{"compound": "4H-SiC", "system": "magnesium-beryllium pair (MgSi–BeSi), 4H polytype, charge 0, spin 1, on the hexagonal site of Si and the hexagonal site of Si, about C1 symmetry, nucleus: Si with 4 C at 1.84 to 1.90 Å, 1.87 Å from the atom with the most spin", "method": "DFT-HSE06", "remark": "may be spin-contaminated; the isotropic part lacks core polarization", "eigenvalue of A(²⁹Si) closest to zero [MHz]": 14.2, "middle principal silicon-29 HFC value by magnitude [MHz]": 17.9, "²⁹Si HF tensor principal value Aii (largest in magnitude) [MHz]": 19.2}